crystal  symmetry  method  result
Y₄Ni₃Pd  #6  r2SCAN meta-GGA  N(E_F) 0.75 per eV per atom
Ni3Pt4Al  I4/mmm  r2SCAN meta-GGA  zz component of the Al electric-field-gradient tensor in its principal axis system -0.84 ×10²¹ V/m²; electric field gradient asymmetry η at the aluminum nucleus 0.00; absolute value of the nuclear quadrupole coupling constant of aluminum 2.99 MHz; highest pure quadrupole resonance frequency of aluminum 0.898 MHz
ZrP₂  #140  r2SCAN meta-GGA  Zr 4d orbital occupancy per atom 3.0; centre of gravity of the occupied Zr 4d states with respect to the Fermi energy -2.99 eV; P 3p orbital occupancy per atom 3.6; centre of gravity of the occupied P 3p states with respect to the Fermi energy -3.41 eV
Fr₂NiF₄  #139  r2SCAN+U  formation energy relative to the convex hull 9 meV atom⁻¹; mass density 7.02 g/cm^3; formation energy with SOC -2.652 eV atom⁻¹
ordered W₀.₅Mo₀.₅Se₀.₅S₁.₅  #187  r2SCAN+rVV10  pressure derivative of the band gap -27.8 meV/GPa; calculated ∂E_g/∂(ln V) 1.13 eV; calculated dE_g^dir/d ln V -1.63 eV; bulk modulus of elasticity 40.5 GPa
Ti₅MoIr₄  #123  r2SCAN meta-GGA  zz component of the Mo electric-field-gradient tensor in its principal axis system 8.51 ×10²¹ V/m²; electric field gradient asymmetry η at the molybdenum nucleus 0.00; absolute value of the nuclear quadrupole coupling constant of molybdenum 4.53 MHz; highest pure quadrupole resonance frequency of molybdenum 1.36 MHz
Zn2Al2S5  P21  r2SCAN meta-GGA  shear modulus 29.9 GPa; Young's modulus 74.0 GPa; lateral contraction ratio ν 0.24; mass density 3.06 g/cm^3; bulk modulus of elasticity 47.0 GPa; elastic anisotropy (universal index) 0.23
MnCrTe₃  #148  r2SCAN+rVV10  average volume per atom 25.8 A^3/atom